DFT results

Compound; Space group; System; Method; Remark; Result; experimental value
ZnTe (zinc telluride); P6₄22; -1.2% biaxial strain parallel to (11-20); PET-MAD-S 1.6 (machine-learned potential); -; "strain energy per atom 2.552 meV per atom; average in-plane stress (tensile positive) -1.307 GPa"; -
Mo₈Zn; I4/mmm; -; PET-OMat-S (machine-learned potential); -; formation enthalpy 0.07 eV per atom; -
Cu₇Li₃; C2/m; -; PET-MAD-S 1.6 (machine-learned potential); -; "GH 36.43 GPa; Hill Young's modulus EH 96.41 GPa; Poisson's ratio (Hill) 0.323; vL (polycrystal) 4.588 km/s; vt (polycrystal) 2.345 km/s; Debye temperature from elastic wave velocities 344.8 K"; -
CdClI; P21/m; +3.6% uniaxial strain along [001]; HSE06+D3; -; "calculated min. direct gap 3.309 eV; strain energy per atom 4.178 meV per atom; σ_uniaxial (tensile > 0) 1.188 GPa"; -
CaSeO₃ (calcium selenite); P2₁/c; -; evGW@r2SCAN; -; calculated band gap 7.14 eV; -
AsGeS₃; C2/m; with the lattice vectors of SiAsS₃; evGW0@r2SCAN; -; "E_onset (α = 10 μm⁻¹) 2.820 eV; optical reflectance for 589 nm light 29.25 %; n at 589 nm 3.356; n at 193 nm 1.938; k at 193 nm 1.996"; AsGeS3 (amorphous): refractive index = 2.369 (at 632.8 nm, before light exposure, film under 100 nm thick, ellipsometry)
O₆PbSr₂Zr; R3; -; hybrid DFT (HSE06); -; calculated band gap 3.89 eV; -
AsC₂SnTa₄; P-6m2; +0.8% biaxial strain parallel to (0001); DFT (PBEsol); -; atomic volume 14.8 Å³ per atom; -
Ga3PBi2; P4/mmm; -; DFT (r2SCAN); -; atomic volume 22.5 Å³ per atom; -
BaSr₂Te₄Zn; P2/m; -; DFT (r2SCAN); -; atomic volume 36.8 Å³ per atom; -
CuLu₃O₆; P-1; -; r2SCAN+D3(BJ); -; calculated band gap 0.56 eV; -
F₆PbRh; R-3m; with the lattice vectors of BaRhF₆; AM05; doubtful: the smearing may have much effect on the result; "spin polarisation in the vicinity of the Fermi level -87.78 %; maximum local spin moment 0.573 μ_B"; -